{"compound": "barium molybdenum oxide Ba3MoO6", "space_group": "C2/m, monoclinic", "system": "+1.5% equibiaxial strain in (001), other strain components zero", "method": "HISS+SOC", "calculated minimum direct energy gap [eV]": 4.381, "strain energy per atom [meV atom⁻¹]": 4.990, "average in-plane stress (tensile positive) [GPa]": 3.113}